## hexagonal lanthanum(III) oxide (P-3m1), O_i-Ge_La pair, most stable geometry for each charge state
r²SCAN results
remark: the supercell may bias an open shell's anisotropy; not checked against measurements
lowest diagonal component of the elastic dipole tensor in its principal axes, for charge state +2 and a Fermi level at the valence band edge (positive if it swells the crystal): -7.0 eV
second-largest principal value of the elastic dipole tensor Pij at q = +2 with the Fermi level at the valence band edge (positive sign for expansion): -0.9 eV
maximum eigenvalue of the elastic dipole tensor Pij for q = +2 and EF = E_VBM (positive = expansive): 12.2 eV

## diamond cubic Si (Fd-3m), Ga on Si's site next to a vacancy of Si, in its lowest form at each charge
r²SCAN results
remark: the spin is unsure
lowest diagonal component of the elastic dipole tensor in its principal axes, for charge state -1 and a Fermi level at the valence band edge (positive if it swells the crystal): -8.8 eV
second-largest principal value of the elastic dipole tensor Pij at q = -1 with the Fermi level at the valence band edge (positive sign for expansion): -2.8 eV
maximum eigenvalue of the elastic dipole tensor Pij for q = -1 and EF = E_VBM (positive = expansive): -2.8 eV

## wurtzite GaN (P63mc), S on N's site next to a vacancy of Ga, in its lowest form at each charge
r²SCAN results
remark: not checked against measurements
lowest diagonal component of the elastic dipole tensor in its principal axes, for charge state -1 and a Fermi level at the valence band edge (positive if it swells the crystal): 6.5 eV
second-largest principal value of the elastic dipole tensor Pij at q = -1 with the Fermi level at the valence band edge (positive sign for expansion): 9.8 eV
maximum eigenvalue of the elastic dipole tensor Pij for q = -1 and EF = E_VBM (positive = expansive): 15.6 eV

## 4H-silicon carbide, C_i-C_Si pair, most stable geometry for each charge state
r²SCAN results
remark: not checked against measurements
lowest diagonal component of the elastic dipole tensor in its principal axes, for charge state +2 and a Fermi level at the valence band edge (positive if it swells the crystal): -10.0 eV
second-largest principal value of the elastic dipole tensor Pij at q = +2 with the Fermi level at the valence band edge (positive sign for expansion): -8.6 eV
maximum eigenvalue of the elastic dipole tensor Pij for q = +2 and EF = E_VBM (positive = expansive): 22.0 eV

## monoclinic hafnium dioxide (P2_1/c), Ti_Hf-Si_Hf pair, most stable geometry for each charge state
r²SCAN results
remark: not checked against measurements
lowest eigenvalue of the elastic dipole tensor in charge state 0 (positive for lattice expansion): -22.4 eV
P2 (q = 0), elastic dipole tensor eigenvalue with P1 ≤ P2 ≤ P3 (positive for expansion): -2.6 eV
largest principal value of the elastic dipole tensor in charge state 0 (positive for lattice expansion): 1.4 eV

## beta-gallia (C2/m), O_i-In_Ga pair, most stable geometry for each charge state
HSE06 results
remark: not checked against measurements
lowest diagonal component of the elastic dipole tensor in its principal axes, for charge state -2 and a Fermi level at the valence band edge (positive if it swells the crystal): 5.8 eV
second-largest principal value of the elastic dipole tensor Pij at q = -2 with the Fermi level at the valence band edge (positive sign for expansion): 22.9 eV
maximum eigenvalue of the elastic dipole tensor Pij for q = -2 and EF = E_VBM (positive = expansive): 26.7 eV

## baddeleyite (zirconium oxide), Y_Zr-C_O pair, most stable geometry for each charge state
HSE06 results
remark: the supercell may bias an open shell's anisotropy; not checked against measurements
lowest eigenvalue of the elastic dipole tensor in charge state 0 (positive for lattice expansion): 5.3 eV
P2 (q = 0), elastic dipole tensor eigenvalue with P1 ≤ P2 ≤ P3 (positive for expansion): 11.7 eV
largest principal value of the elastic dipole tensor in charge state 0 (positive for lattice expansion): 19.4 eV

## α-aluminium oxide, Zr_Al-Hf_Al pair, most stable geometry for each charge state
HSE06 results
remark: the supercell may bias an open shell's anisotropy; not checked against measurements
lowest diagonal component of the elastic dipole tensor in its principal axes, for charge state -1 and a Fermi level at the valence band edge (positive if it swells the crystal): 30.7 eV
second-largest principal value of the elastic dipole tensor Pij at q = -1 with the Fermi level at the valence band edge (positive sign for expansion): 41.6 eV
maximum eigenvalue of the elastic dipole tensor Pij for q = -1 and EF = E_VBM (positive = expansive): 53.0 eV

## cubic indium(III) phosphide (F-43m), V_P-Si_In pair, most stable geometry for each charge state
DD-r2SCAN results
lowest eigenvalue of the elastic dipole tensor in charge state 0 (positive for lattice expansion): -20.5 eV
P2 (q = 0), elastic dipole tensor eigenvalue with P1 ≤ P2 ≤ P3 (positive for expansion): -13.2 eV
largest principal value of the elastic dipole tensor in charge state 0 (positive for lattice expansion): -1.6 eV

## 3C-gallium(III) phosphide, V_P-Mg_Ga pair, most stable geometry for each charge state
DD-r2SCAN results
remark: not checked against measurements
lowest eigenvalue of the elastic dipole tensor in charge state 0 (positive for lattice expansion): -5.2 eV
P2 (q = 0), elastic dipole tensor eigenvalue with P1 ≤ P2 ≤ P3 (positive for expansion): -4.7 eV
largest principal value of the elastic dipole tensor in charge state 0 (positive for lattice expansion): -1.1 eV

## cubic boron nitride, Si_B-O_N pair, most stable geometry for each charge state
DD-r2SCAN results
remark: the pair may not be bound; not checked against measurements
lowest diagonal component of the elastic dipole tensor in its principal axes, for charge state +2 and a Fermi level at the valence band edge (positive if it swells the crystal): 16.5 eV
second-largest principal value of the elastic dipole tensor Pij at q = +2 with the Fermi level at the valence band edge (positive sign for expansion): 21.0 eV
maximum eigenvalue of the elastic dipole tensor Pij for q = +2 and EF = E_VBM (positive = expansive): 21.0 eV

## rutile GeO2 (P42/mnm), interstitial Ar, in the lowest form on its migration path
r²SCAN results
remark: not checked against measurements
lowest eigenvalue of the elastic dipole tensor in charge state 0 (positive for lattice expansion): 17.1 eV
P2 (q = 0), elastic dipole tensor eigenvalue with P1 ≤ P2 ≤ P3 (positive for expansion): 37.3 eV
largest principal value of the elastic dipole tensor in charge state 0 (positive for lattice expansion): 37.3 eV

## ordered Hf0.5Zr0.5O2 (Pc), Sr_Hf-Sr_Hf pair, ordered alloy, ground-state structure in each charge state
DD-r2SCAN results
remark: not checked against measurements
lowest diagonal component of the elastic dipole tensor in its principal axes, for charge state -2 and a Fermi level at the valence band edge (positive if it swells the crystal): 30.7 eV
second-largest principal value of the elastic dipole tensor Pij at q = -2 with the Fermi level at the valence band edge (positive sign for expansion): 40.6 eV
maximum eigenvalue of the elastic dipole tensor Pij for q = -2 and EF = E_VBM (positive = expansive): 44.3 eV

## wurtzite zinc(II) oxide, S_O-Ag_Zn pair, most stable geometry for each charge state
r²SCAN results
remark: not checked against measurements
lowest diagonal component of the elastic dipole tensor in its principal axes, for charge state +3 and a Fermi level at the valence band edge (positive if it swells the crystal): 21.9 eV
second-largest principal value of the elastic dipole tensor Pij at q = +3 with the Fermi level at the valence band edge (positive sign for expansion): 27.6 eV
maximum eigenvalue of the elastic dipole tensor Pij for q = +3 and EF = E_VBM (positive = expansive): 31.7 eV

## diamond-cubic germanium (Fd-3m), V_Ge-S_Ge pair, most stable geometry for each charge state
HSE06 results
remark: the spin is unsure
lowest eigenvalue of the elastic dipole tensor in charge state 0 (positive for lattice expansion): -11.1 eV
P2 (q = 0), elastic dipole tensor eigenvalue with P1 ≤ P2 ≤ P3 (positive for expansion): -11.1 eV
largest principal value of the elastic dipole tensor in charge state 0 (positive for lattice expansion): 1.5 eV

## C (carbon) (Fd-3m), S_C-B_C pair, most stable geometry for each charge state
DD-r2SCAN results
lowest eigenvalue of the elastic dipole tensor in charge state 0 (positive for lattice expansion): 19.1 eV
P2 (q = 0), elastic dipole tensor eigenvalue with P1 ≤ P2 ≤ P3 (positive for expansion): 26.3 eV
largest principal value of the elastic dipole tensor in charge state 0 (positive for lattice expansion): 37.8 eV

## MgO (magnesia) (Fm-3m), Na_Mg-Li_Mg pair, most stable geometry for each charge state
HSE06 results
remark: the supercell may bias an open shell's anisotropy; not checked against measurements
lowest eigenvalue of the elastic dipole tensor in charge state 0 (positive for lattice expansion): 2.8 eV
P2 (q = 0), elastic dipole tensor eigenvalue with P1 ≤ P2 ≤ P3 (positive for expansion): 6.0 eV
largest principal value of the elastic dipole tensor in charge state 0 (positive for lattice expansion): 11.0 eV

## ZB gallium(III) arsenide, V_Ga-Se_As pair, most stable geometry for each charge state
r²SCAN results
lowest diagonal component of the elastic dipole tensor in its principal axes, for charge state -1 and a Fermi level at the valence band edge (positive if it swells the crystal): -9.9 eV
second-largest principal value of the elastic dipole tensor Pij at q = -1 with the Fermi level at the valence band edge (positive sign for expansion): -4.1 eV
maximum eigenvalue of the elastic dipole tensor Pij for q = -1 and EF = E_VBM (positive = expansive): -2.8 eV